{"compound": "ScLaGeN₂O₂", "space_group": "#156", "method": "HSE06", "CBM effective mass [m_e]": 0.62}
{"compound": "C₈H₂₀Cl₄Se₂Sn", "space_group": "#14", "system": "at 1 GPa", "method": "r²SCAN+D3(BJ)-ATM", "CBM effective mass [m_e]": 1.81}
{"compound": "InGaSe2", "space_group": "P42/m", "method": "LDA", "CBM effective mass [m_e]": 0.25}
{"compound": "YbBr2", "space_group": "P-3m1", "method": "rev-vdW-DF2", "CBM effective mass [m_e]": 0.31}
{"compound": "Zn₅HgSe₂Te₄", "space_group": "#156", "method": "HSE06", "CBM effective mass [m_e]": 0.11}
{"compound": "Na₆AsPS₈", "space_group": "#6", "system": "uniaxial [001] strain of +1%", "method": "r2SCAN", "remark": "doubtful", "CBM effective mass [m_e]": 2.03}
{"compound": "Ca₂Sr₂Sb₂S", "space_group": "#139", "method": "WC", "CBM effective mass [m_e]": 0.26}
{"compound": "TlTiSe₂ (thallium titanium selenide)", "space_group": "#15", "method": "r2SCAN", "CBM effective mass [m_e]": 0.74}
{"compound": "Ag2CdSiSeTe3", "space_group": "P1", "system": "P1 order with 42% unlike pairs", "method": "r2SCAN", "CBM effective mass [m_e]": 0.10}
{"compound": "PbZn3SSe3", "space_group": "Pmm2", "method": "GLLB-SC", "CBM effective mass [m_e]": 0.31}
{"compound": "beta-tin selenide", "method": "HSE06", "CBM effective mass [m_e]": 0.18}
{"compound": "CClN", "space_group": "#107", "system": "at 1.5 GPa", "method": "r²SCAN+D3(BJ)", "CBM effective mass [m_e]": 1.14}
{"compound": "Ga₂AlIn₃P₃Sb₃", "space_group": "#157", "method": "TASK", "CBM effective mass [m_e]": 0.13}
{"compound": "MgBe₂S₃ (magnesium beryllium sulfide)", "space_group": "#9", "method": "PBEsol", "CBM effective mass [m_e]": 0.40}
{"compound": "Ca₃As₂ (calcium arsenide)", "space_group": "#194", "method": "GLLB-SC", "CBM effective mass [m_e]": 0.25}
{"compound": "trigonal selenium", "space_group": "#152", "system": "+4.5% [112̄0]/[0001] shear strain", "method": "HSE06+D3", "CBM effective mass [m_e]": 0.35}
{"compound": "Ta4Os2NiPdSn4", "space_group": "I-4", "system": "-1.5% biaxial strain in the (001) plane", "method": "r²SCAN+rVV10", "CBM effective mass [m_e]": 0.62}
{"compound": "MgCd3Zn6S10", "space_group": "Pm", "method": "BLYP", "CBM effective mass [m_e]": 0.17}
{"compound": "B₅AlN₄P₂", "space_group": "#146", "system": "biaxially strained by +0.5% in the (0001) plane", "method": "r2SCAN", "CBM effective mass [m_e]": 0.70}
{"compound": "Ga₃Se₂S", "space_group": "#156", "system": "biaxially strained by -1.5% in the (0001) plane", "method": "PBEsol+D3(BJ)", "CBM effective mass [m_e]": 0.42}
{"compound": "PbV2O6", "space_group": "P-31m", "method": "rSCAN", "remark": "doubtful", "CBM effective mass [m_e]": 1.80}
{"compound": "InAsF₆", "space_group": "#148", "method": "AM05", "CBM effective mass [m_e]": 0.80}
{"compound": "1T-HfSe2", "space_group": "P-3m1", "system": "+1.5% uniaxial strain along [1-100]", "method": "rev-vdW-DF2", "remark": "doubtful", "CBM effective mass [m_e]": 0.41}
{"compound": "Al₂GaB₂As₅", "space_group": "#160", "method": "N12", "CBM effective mass [m_e]": 0.11}